Simulation summary

r2SCAN+U gives ZnIn2CrF6 (I4/mmm) a magnetization M of 0.40 μ_B/atom.

r2SCAN+U predicts that CaCr2O(PO4)2 (Pnma) has a magnetization M of 0.43 μ_B/atom.